Relaxed structures from a DFT study of interstitial H near the interface of amorphous Al2O3 on amorphous Si3N4

They can include metastable forms and reference structures, such as a clean host or a free molecule. Learned potentials proposed many of the starting structures, and made any amorphous part.

A periodic cell (Al52HN72O78Si54, charge +1), relaxed in r2SCAN:
257
Lattice="11 0 0 0 11 0 0 0 22.616" pbc="T T T"
Al 5.331 6.409 0.046
Si 0.881 6.172 0.119
Si 5.818 1.101 0.211
N 6.611 2.626 0.178
O 0.107 4.726 0.223
N 10.736 1.913 0.4
N 4.517 4.743 0.385
O 0.069 7.514 0.507
N 0.117 10.229 0.463
Si 10.175 8.857 0.746
N 2.26 3.212 0.824
Si 6.005 4.078 0.811
Al 1.978 9.894 0.762
Al 8.819 2.349 0.936
O 8.606 0.542 1.07
Si 3.164 1.739 1.084
N 2.211 6.026 1.16
N 1.973 0.602 1.348
N 6.887 9.161 1.294
Si 3.119 4.586 1.35
Si 3.243 7.345 1.415
Si 0.302 0.655 1.526
N 8.797 6.011 1.706
N 6.061 0.58 1.807
Si 7.494 10.712 1.963
N 4.833 6.929 2.092
N 2.45 8.679 2.062
N 9.556 8.923 2.301
N 6.456 4.562 2.385
N 4.053 1.91 2.544
Si 5.877 8.384 2.453
Si 8.653 7.468 2.642
N 8.87 3.113 2.666
Si 8.183 4.689 2.692
Si 4.876 0.408 3.049
N 3.661 4.525 3.036
N 4.812 9.558 3.091
N 10.925 0.312 3.159
Si 5.149 5.407 3.172
N 7.063 7.524 3.302
Si 3.173 9.316 3.484
Si 9.707 10.104 3.601
N 8.091 10.749 3.609
Si 3.377 2.948 3.743
N 2.873 10.979 3.905
N 1.689 2.527 3.971
Si 1.334 0.858 4.07
N 0.369 4.981 4.163
N 9.285 7.155 4.161
Si 8.886 3.057 4.431
N 5.612 0.699 4.544
N 8.443 4.894 4.469
Si 7.303 6.498 4.68
N 5.723 5.708 4.759
Si 10.112 5.803 4.755
Si 7.222 0.418 4.956
Si 0.722 3.599 4.983
N 2.745 8.811 5.117
N 10.055 9.478 5.163
N 7.702 2.154 5.277
N 4.044 2.789 5.352
N 10.265 2.779 5.485
Si 2.737 10.509 5.612
N 1.181 0.248 5.688
Si 9.282 8.001 5.705
Si 4.915 1.39 5.904
N 7.577 7.48 6.036
N 10.238 6.693 6.252
N 7.21 10.309 6.333
Si 5.225 5.554 6.397
Si 10.894 10.412 6.352
N 1.515 3.732 6.517
Si 2.949 7.836 6.482
N 3.838 0.284 6.629
Si 3.189 3.453 6.698
N 4.637 7.264 6.705
Si 7.203 2.906 6.786
N 9.752 0.502 7.032
N 3.809 4.973 7.036
Si 7.143 8.684 7.104
N 6.069 1.648 7.181
Si 10.059 2.164 7.165
N 6.299 4.384 7.225
N 1.849 6.73 7.233
Si 8.377 10.695 7.528
Si 0.177 6.501 7.595
N 8.805 8.979 7.63
N 0.453 9.425 7.627
N 8.645 2.888 7.801
N 3.186 8.989 7.832
N 3.514 2.531 8.124
Si 0.89 3.922 8.143
Si 3.542 0.839 8.227
Si 2.949 5.836 8.241
Si 4.555 8.008 8.236
N 0.27 2.373 8.469
N 10.704 5.065 8.486
N 6.172 8.454 8.575
Si 10.167 8.855 8.623
Si 1.831 9.655 8.635
N 2.061 0.322 8.821
Si 6.281 1.125 8.824
N 7.628 0.042 9.034
Si 6.057 4.077 9.013
N 10.688 7.367 8.988
N 2.167 4.596 9.07
N 4.786 0.489 9.38
N 3.826 6.889 9.384
Si 8.316 3.267 9.461
N 7.526 4.839 9.547
N 6.728 2.565 9.564
Si 3.281 3.428 9.598
Si 1.194 1.532 9.682
N 4.687 4.314 9.989
Si 10.596 6.03 9.966
N 9.913 9.789 9.973
Si 6.185 8.454 10.309
N 1.608 9.15 10.267
Si 8.387 10.34 10.437
N 2.349 2.446 10.63
Al 3.066 8.119 10.699
N 9.369 3.089 10.809
O 6.301 6.76 10.838
Si 7.671 5.754 10.881
O 9.228 6.186 10.938
N 4.695 9.113 10.865
N 0.278 0.832 10.973
Al 4.573 5.806 11.037
Si 0.303 10.043 10.957
Si 4.588 10.86 10.951
O 0.74 5.919 11.072
N 7.47 9.069 11.207
Si 9.85 1.614 11.558
N 8.657 0.449 11.671
O 3.433 6.906 11.943
O 3.259 0.103 11.954
N 5.675 0.456 12.13
Al 2.649 1.764 12.316
Al 9.232 4.029 12.409
O 7.653 4.97 12.405
O 10.996 9.579 12.431
O 4.967 5.156 12.769
Al 0.949 5.805 12.773
Al 7.349 0.319 12.886
Al 7.28 8.479 12.979
O 3.983 2.773 13.073
O 9.834 2.34 13.178
O 1.983 4.439 13.348
O 10.558 4.733 13.269
Al 5.355 1.786 13.436
Al 4.7 10.274 13.398
Al 4.285 7.288 13.468
O 6.141 7.251 13.471
O 1.427 1.706 13.71
O 1.161 7.195 13.719
Al 9.918 9.741 13.701
Al 6.484 5.487 13.77
O 8.867 8.282 13.782
O 7.09 1.794 13.923
Al 0.614 3.366 13.906
Al 3.684 4.405 13.918
O 3.911 8.885 13.948
O 6.597 9.864 13.904
O 8.727 10.916 14.255
O 4.486 0.623 14.504
O 3.796 6.163 14.736
Al 8.798 1.71 14.83
O 0.247 9.877 14.895
Al 0.986 0.543 15.044
O 7.891 5.945 14.987
Al 0.857 8.218 15.005
O 5.954 4.267 15.105
Al 8.808 7.404 15.353
O 8.758 3.412 15.474
Al 7.439 10.27 15.561
O 10.49 1.261 15.714
O 0.559 3.57 15.688
O 3.4 3.683 15.651
O 10.509 7.388 15.936
O 2.324 0.141 16.109
Al 7.479 4.557 16.114
Al 4.238 0.295 16.22
Al 3.068 6.782 16.175
O 2.162 8.296 16.186
O 8.089 8.751 16.312
O 8.148 0.866 16.441
Al 4.967 3.489 16.504
O 6.008 10.702 16.478
Al 10.068 3.56 16.639
O 1.756 5.686 16.608
Al 1.989 3.93 16.678
O 4.86 1.789 16.938
Al 0.152 6.275 17.148
Al 6.609 1.345 17.316
O 9.78 5.17 17.341
Al 2.314 9.722 17.256
Al 9.89 0.799 17.354
O 6.795 3.235 17.353
O 6.867 5.709 17.393
O 4.171 6.883 17.522
O 3.95 10.145 17.628
O 9.586 2.48 17.958
Al 5.889 7.023 17.952
O 4.527 4.244 18.073
O 9.519 10.185 18.099
Al 8.212 8.929 18.188
O 1.524 3.416 18.314
O 6.386 8.642 18.282
O 0.465 0.789 18.358
O 1.336 9.254 18.603
Al 5.414 10.113 18.615
Al 6.31 4.506 18.747
O 0.695 6.419 18.8
O 8.956 7.452 18.849
O 6.693 0.395 18.864
Al 3.822 6.151 19.185
Al 10.977 10.275 19.294
Al 1.475 1.905 19.405
Al 9.251 5.762 19.365
Al 9.194 3.163 19.501
O 5.579 6.192 19.525
Al 4.03 3.364 19.622
O 7.932 4.5 19.584
O 3.279 1.768 19.685
O 10.369 4.429 19.784
Al 1.253 7.774 19.809
Al 1.135 4.787 19.898
O 3.088 7.621 19.895
O 2.99 4.811 19.959
O 5.706 3.479 20.161
O 7.923 9.401 20.217
O 4.536 10.075 20.198
Al 7.887 0.299 20.294
O 8.118 2.087 20.349
O 10.873 8.764 20.405
O 9.762 0.216 20.471
Al 9.237 8.151 20.621
O 1.378 0.53 20.691
H 6.293 7.377 20.7
O 1.096 3.138 20.923
Al 3.302 0.344 20.953
O 1.157 6.298 21.136
O 9.1 6.425 21.102
Al 3.883 8.661 21.084
Al 7.203 3.395 21.19
O 6.104 7.83 21.554
Al 10.916 0.495 21.707
O 6.73 0.064 21.773
O 2.742 9.744 21.833
Al 7.181 9.275 22.097
O 8.762 3.734 22.27
O 8.927 8.733 22.313
N 4.164 1.167 22.407
O 6.812 5.294 22.388
O 3.907 7.562 22.498
Si 0.793 3.243 22.565
Al 8.7 5.479 22.553

A periodic cell (Al52HN72O78Si54, charge +1), relaxed in r2SCAN:
257
Lattice="11 0 0 0 11 0 0 0 22.616" pbc="T T T"
Si 0.86 6.159 0.145
Al 5.267 6.481 0.081
Si 5.816 1.106 0.208
N 6.586 2.647 0.175
O 0.094 4.706 0.208
N 10.731 1.906 0.389
N 4.483 4.774 0.394
N 0.114 10.213 0.45
O 0.025 7.501 0.493
Si 10.142 8.855 0.726
N 2.253 3.201 0.828
Si 5.979 4.114 0.794
Al 1.987 9.876 0.753
Al 8.823 2.354 0.942
O 8.604 0.55 1.069
Si 3.16 1.73 1.081
N 1.969 0.589 1.334
N 2.136 5.994 1.252
N 6.872 9.151 1.306
Si 3.094 4.581 1.371
Si 0.3 0.64 1.517
Si 3.17 7.322 1.472
N 8.779 6.019 1.702
N 6.065 0.582 1.803
Si 7.494 10.704 1.953
N 4.79 6.939 2.127
N 2.397 8.678 2.098
N 9.532 8.932 2.287
N 6.441 4.574 2.376
N 4.043 1.898 2.546
Si 5.852 8.386 2.468
Si 8.632 7.478 2.639
N 8.862 3.124 2.665
Si 8.165 4.697 2.686
Si 4.88 0.41 3.042
N 3.655 4.512 3.048
N 4.785 9.57 3.084
N 10.917 0.313 3.152
Si 5.134 5.407 3.177
N 7.045 7.524 3.311
Si 3.147 9.329 3.492
Si 9.698 10.106 3.594
N 8.084 10.75 3.606
Si 3.37 2.937 3.747
N 2.849 10.986 3.914
N 1.679 2.529 3.973
Si 1.317 0.862 4.073
N 9.288 7.165 4.148
N 0.361 4.982 4.162
Si 8.878 3.065 4.43
N 5.606 0.697 4.544
N 8.431 4.904 4.465
Si 10.106 5.81 4.746
Si 7.288 6.492 4.684
N 5.713 5.7 4.765
Si 7.218 0.419 4.952
Si 0.714 3.602 4.983
N 2.736 8.82 5.13
N 10.048 9.482 5.16
N 7.694 2.158 5.275
N 4.037 2.783 5.356
N 10.256 2.783 5.484
Si 2.721 10.52 5.615
N 1.166 0.262 5.697
Si 9.279 8.001 5.692
Si 4.91 1.385 5.905
N 7.576 7.479 6.035
N 10.233 6.695 6.247
N 7.204 10.31 6.332
Si 5.217 5.551 6.4
Si 10.884 10.415 6.353
N 1.509 3.733 6.519
Si 2.943 7.842 6.488
N 3.831 0.282 6.633
Si 3.183 3.45 6.699
N 4.631 7.262 6.708
Si 7.196 2.907 6.786
N 9.744 0.504 7.035
N 3.801 4.971 7.039
Si 7.143 8.684 7.101
N 6.064 1.647 7.182
Si 10.055 2.166 7.163
N 6.292 4.384 7.229
N 1.843 6.734 7.24
Si 8.369 10.697 7.529
Si 0.168 6.503 7.593
N 8.798 8.985 7.634
N 0.45 9.426 7.626
N 8.64 2.89 7.801
N 3.187 8.988 7.842
N 3.508 2.531 8.127
Si 0.887 3.922 8.145
Si 3.538 0.84 8.229
Si 2.942 5.837 8.242
Si 4.554 8.006 8.238
N 0.265 2.374 8.471
N 10.703 5.066 8.488
N 6.171 8.452 8.575
Si 10.163 8.859 8.621
Si 1.828 9.655 8.635
N 2.058 0.322 8.824
Si 6.278 1.127 8.825
N 7.623 0.044 9.037
Si 6.054 4.077 9.014
N 10.672 7.367 8.987
N 2.163 4.597 9.075
N 4.783 0.49 9.381
N 3.827 6.887 9.387
Si 8.314 3.266 9.46
N 7.523 4.839 9.548
N 6.726 2.566 9.567
Si 3.278 3.429 9.599
Si 1.192 1.534 9.684
N 4.685 4.312 9.992
Si 10.6 6.032 9.967
N 9.915 9.796 9.971
Si 6.189 8.455 10.307
N 1.608 9.149 10.266
Si 8.39 10.344 10.435
N 2.348 2.446 10.633
Al 3.068 8.122 10.697
N 9.37 3.089 10.806
O 6.303 6.761 10.84
Si 7.67 5.752 10.882
O 9.234 6.165 10.949
N 4.7 9.114 10.871
N 0.282 0.833 10.978
Al 4.571 5.81 11.031
Si 0.305 10.044 10.955
Si 4.593 10.861 10.951
O 0.746 5.937 11.074
N 7.479 9.066 11.203
Si 9.853 1.617 11.558
N 8.662 0.451 11.671
O 3.436 6.911 11.945
O 3.267 0.102 11.958
N 5.683 0.459 12.127
Al 2.655 1.763 12.316
Al 9.243 4.044 12.395
O 7.654 4.971 12.41
O 0.001 9.567 12.425
O 4.97 5.161 12.768
Al 0.956 5.813 12.775
Al 7.356 0.322 12.886
Al 7.294 8.479 12.975
O 3.991 2.777 13.072
O 9.846 2.349 13.177
O 1.986 4.441 13.347
O 10.564 4.743 13.267
Al 5.363 1.788 13.431
Al 4.707 10.276 13.394
Al 4.295 7.293 13.464
O 6.152 7.254 13.472
O 1.437 1.709 13.713
O 1.179 7.193 13.737
Al 9.932 9.742 13.699
Al 6.487 5.492 13.765
O 8.88 8.282 13.785
O 7.098 1.794 13.928
Al 0.613 3.366 13.9
Al 3.686 4.408 13.909
O 6.612 9.865 13.895
O 3.925 8.887 13.959
O 8.744 10.918 14.252
O 4.484 0.629 14.495
O 3.815 6.166 14.736
Al 8.818 1.711 14.832
O 0.263 9.881 14.89
Al 1.002 0.546 15.048
O 7.893 5.955 15.001
Al 0.868 8.224 15.014
O 5.964 4.268 15.105
Al 8.827 7.409 15.36
O 8.779 3.417 15.478
Al 7.463 10.268 15.55
O 10.507 1.263 15.715
O 0.562 3.572 15.683
O 3.405 3.692 15.652
O 10.524 7.396 15.951
O 2.337 0.141 16.116
Al 7.494 4.55 16.095
Al 4.252 0.293 16.211
Al 3.065 6.78 16.162
O 2.173 8.299 16.199
O 8.096 8.749 16.313
O 8.176 0.862 16.441
O 6.027 10.721 16.436
Al 4.968 3.485 16.491
O 1.762 5.686 16.601
Al 10.084 3.57 16.652
Al 1.986 3.93 16.671
O 4.866 1.791 16.939
Al 0.176 6.297 17.178
Al 6.622 1.315 17.294
O 6.828 3.203 17.327
Al 2.333 9.728 17.27
Al 9.91 0.8 17.357
O 9.808 5.182 17.358
O 6.866 5.679 17.411
O 4.179 6.858 17.517
O 3.982 10.132 17.609
Al 5.903 7.037 17.869
O 9.607 2.485 17.968
O 4.591 4.261 18.079
O 9.549 10.178 18.085
O 6.382 8.639 18.247
Al 8.221 8.94 18.203
O 1.547 3.415 18.309
O 0.483 0.79 18.361
O 1.368 9.26 18.626
Al 5.417 10.109 18.641
Al 6.373 4.39 18.691
O 0.782 6.433 18.814
O 8.976 7.444 18.828
O 6.708 0.387 18.851
Al 3.771 6.194 19.177
Al 10.992 10.269 19.293
Al 1.497 1.902 19.408
Al 9.248 5.761 19.364
Al 9.232 3.154 19.524
O 5.582 6.274 19.54
Al 4.045 3.369 19.62
O 7.95 4.483 19.569
O 3.296 1.776 19.686
O 10.385 4.448 19.79
Al 1.15 4.803 19.92
O 3.014 4.821 19.946
O 3.142 7.653 19.934
Al 1.301 7.794 19.858
O 5.728 3.49 20.151
O 7.926 9.393 20.162
O 4.544 10.102 20.194
Al 7.893 0.281 20.303
H 5.905 6.864 20.294
O 8.132 2.077 20.355
O 10.875 8.755 20.407
O 9.771 0.208 20.463
Al 9.227 8.155 20.614
O 1.394 0.518 20.692
O 1.107 3.136 20.916
Al 3.321 0.321 20.957
O 9.076 6.426 21.089
Al 7.212 3.374 21.197
O 1.182 6.293 21.165
Al 4.04 8.639 21.167
O 5.859 7.916 21.548
Al 10.926 0.485 21.701
O 6.727 0.051 21.772
O 2.821 9.738 21.858
Al 7.072 9.211 22.087
O 8.737 3.755 22.27
O 8.878 8.736 22.297
N 4.166 1.178 22.404
O 6.772 5.35 22.388
Al 8.649 5.506 22.549
O 3.741 7.499 22.545
Si 0.794 3.234 22.562

A periodic cell (Al52HN72O78Si54, net moment 1 μB), relaxed in r2SCAN:
257
Lattice="11 0 0 0 11 0 0 0 22.616" pbc="T T T"
Si 5.82 1.141 0.167
N 6.61 2.668 0.243
Si 0.848 6.218 0.155
O 0.081 4.759 0.251
N 4.508 4.836 0.288
N 10.731 1.938 0.428
N 0.125 10.258 0.48
O 0.005 7.546 0.575
N 2.264 3.23 0.741
Si 10.135 8.917 0.739
Si 5.988 4.203 0.754
Al 2.003 9.913 0.768
Si 3.168 1.763 1.049
Al 8.814 2.399 0.952
O 8.593 0.607 1.1
N 2.173 6.034 1.191
Si 3.122 4.618 1.269
N 6.799 9.271 1.347
N 1.986 0.629 1.37
Si 3.28 7.316 1.415
Si 0.318 0.684 1.53
N 8.785 6.035 1.686
N 6.011 0.476 1.768
N 2.464 8.684 2.039
Si 7.547 10.748 2.007
N 6.425 4.658 2.344
N 9.426 9.035 2.265
N 4.68 6.998 2.395
N 4.07 1.891 2.527
Si 5.83 8.339 2.541
Si 8.713 7.471 2.648
N 8.833 3.165 2.686
Si 8.139 4.74 2.672
N 3.657 4.491 2.968
Si 4.804 0.369 3.088
N 10.935 0.33 3.161
Si 5.084 5.448 3.162
N 4.816 9.56 3.163
N 7.115 7.508 3.303
Si 3.167 9.262 3.481
Si 9.701 10.156 3.61
N 8.1 10.835 3.646
Si 3.382 2.951 3.715
N 2.901 10.962 3.9
N 1.699 2.514 3.965
Si 1.357 0.847 4.055
N 0.375 4.938 4.135
N 9.547 7.238 4.056
Si 8.866 3.114 4.441
N 8.422 4.998 4.445
N 5.611 0.742 4.534
Si 10.166 5.832 4.708
Si 7.215 6.446 4.692
N 5.683 5.658 4.778
Si 7.211 0.468 4.984
Si 0.718 3.575 4.981
N 2.726 8.799 5.125
N 10.051 9.519 5.163
N 7.677 2.218 5.291
N 4.031 2.806 5.345
N 10.241 2.8 5.492
Si 9.341 7.991 5.613
Si 2.747 10.497 5.612
N 1.194 0.245 5.676
Si 4.906 1.413 5.902
N 7.626 7.492 5.961
N 10.244 6.682 6.235
N 7.208 10.318 6.327
Si 5.198 5.543 6.42
Si 10.899 10.432 6.358
N 1.499 3.723 6.52
Si 2.942 7.83 6.49
N 3.842 0.289 6.624
Si 3.171 3.45 6.698
N 4.633 7.256 6.707
Si 7.189 2.929 6.814
N 9.747 0.514 7.036
N 3.785 4.967 7.05
Si 7.175 8.671 7.074
N 6.063 1.657 7.182
Si 10.043 2.176 7.177
N 1.841 6.729 7.242
N 6.287 4.402 7.26
Si 8.373 10.693 7.529
Si 0.163 6.496 7.59
N 8.801 8.987 7.629
N 0.457 9.429 7.619
N 8.633 2.897 7.822
N 3.191 8.988 7.83
N 3.506 2.53 8.124
Si 3.541 0.837 8.228
Si 0.877 3.921 8.151
Si 4.56 8.004 8.242
Si 2.934 5.837 8.257
N 0.26 2.372 8.476
N 10.691 5.065 8.487
N 6.194 8.42 8.554
Si 10.165 8.858 8.609
Si 1.833 9.651 8.638
N 2.056 0.321 8.815
Si 6.275 1.119 8.825
N 7.616 0.035 9.029
Si 6.05 4.076 9.046
N 10.677 7.368 8.977
N 2.153 4.592 9.077
N 4.783 0.484 9.376
N 3.822 6.884 9.385
Si 8.307 3.259 9.49
N 6.717 2.557 9.574
Si 3.269 3.425 9.602
N 7.518 4.826 9.586
Si 1.19 1.527 9.688
N 4.674 4.308 10.009
Si 10.584 6.039 9.97
N 9.915 9.799 9.951
Si 6.202 8.434 10.299
N 1.607 9.14 10.266
Si 8.386 10.332 10.428
N 2.338 2.448 10.633
Al 3.071 8.112 10.714
N 9.369 3.09 10.825
O 6.299 6.745 10.847
N 4.705 9.097 10.825
Si 7.676 5.747 10.916
O 9.217 6.22 10.934
Si 4.588 10.84 10.948
N 0.275 0.823 10.972
Si 0.295 10.035 10.952
Al 4.579 5.796 11.067
O 0.733 5.923 11.068
N 7.489 9.043 11.203
N 8.635 0.463 11.635
Si 9.846 1.601 11.558
O 3.245 0.106 11.891
O 3.444 6.896 11.956
N 5.686 0.406 12.129
Al 2.67 1.749 12.31
O 7.672 4.973 12.445
O 10.945 9.556 12.406
Al 9.228 3.988 12.457
O 4.968 5.156 12.805
Al 0.96 5.799 12.77
Al 7.373 0.279 12.883
Al 7.329 8.429 12.987
O 4.007 2.754 13.078
O 9.834 2.309 13.177
O 2.011 4.439 13.338
O 10.582 4.705 13.258
Al 5.364 1.742 13.439
Al 4.79 10.212 13.416
Al 4.296 7.245 13.504
O 6.161 7.229 13.47
O 1.447 1.687 13.696
O 1.171 7.207 13.684
Al 6.489 5.477 13.832
O 8.894 8.214 13.82
Al 9.967 9.659 13.756
O 7.102 1.746 13.915
Al 0.655 3.349 13.894
O 3.921 8.86 13.909
O 6.635 9.818 13.896
Al 3.698 4.389 13.953
O 8.765 10.864 14.229
O 4.485 0.569 14.477
Al 8.817 1.675 14.828
O 3.848 6.153 14.816
O 0.336 9.835 14.878
Al 1.014 0.52 15.046
Al 0.956 8.169 15.037
O 5.949 4.218 15.13
O 7.846 5.942 15.082
O 8.74 3.388 15.446
Al 8.858 7.359 15.426
Al 7.495 10.214 15.565
O 10.507 1.216 15.701
O 0.571 3.519 15.656
O 3.376 3.654 15.654
O 10.578 7.423 15.957
O 2.344 0.117 16.117
Al 4.255 0.225 16.196
Al 7.46 4.532 16.18
O 2.266 8.259 16.217
Al 3.172 6.731 16.323
O 8.154 8.733 16.345
O 8.175 0.832 16.413
O 6.038 10.648 16.423
Al 4.931 3.422 16.492
Al 10.072 3.599 16.588
O 1.752 5.682 16.556
Al 1.957 3.937 16.678
O 4.881 1.721 16.869
O 9.781 5.221 17.159
Al 0.164 6.316 17.223
Al 6.617 1.255 17.263
O 6.839 3.105 17.337
Al 2.338 9.701 17.272
Al 9.898 0.834 17.358
O 6.721 5.551 17.545
O 3.984 10.102 17.608
O 4.209 6.791 17.74
O 9.599 2.535 17.94
O 4.534 4.068 18.1
O 9.509 10.244 18.117
Al 8.241 8.918 18.23
O 1.427 3.447 18.296
O 6.389 8.599 18.302
O 0.453 0.831 18.378
Al 6.003 6.89 18.499
O 1.287 9.288 18.579
Al 5.428 10.066 18.631
Al 6.289 4.179 18.709
O 6.716 0.37 18.833
O 1.001 6.465 18.774
O 9.302 7.562 18.819
Al 3.548 6.266 19.322
Al 10.966 10.319 19.296
Al 1.431 1.954 19.411
Al 9.228 3.238 19.492
Al 8.837 5.927 19.479
H 7.327 6.729 19.523
O 7.835 4.4 19.649
O 3.212 1.822 19.703
Al 3.974 3.399 19.681
O 10.227 4.684 19.677
Al 1.012 4.877 19.874
Al 1.261 7.867 19.861
O 2.861 4.786 19.985
O 5.178 6.109 19.997
O 3.045 7.796 20.029
O 5.668 3.349 20.213
O 7.978 9.426 20.17
O 4.521 10.188 20.166
Al 7.923 0.312 20.257
O 8.179 2.094 20.357
O 9.779 0.233 20.491
O 10.931 8.867 20.514
Al 9.291 8.232 20.643
O 1.389 0.56 20.723
Al 3.308 0.369 20.932
O 0.878 3.182 20.876
Al 7.218 3.378 21.204
O 1.075 6.356 21.166
O 9.064 6.53 21.181
Al 4.09 8.729 21.19
O 5.875 8.122 21.496
Al 10.927 0.52 21.716
O 6.747 0.106 21.76
Al 5.281 6.33 21.836
O 2.885 9.811 21.917
Al 7.079 9.282 22.039
O 6.821 5.275 22.241
O 8.778 3.752 22.291
O 8.86 8.814 22.334
N 4.176 1.23 22.379
Al 8.686 5.503 22.547
O 3.882 7.461 22.505
Si 0.747 3.28 22.551
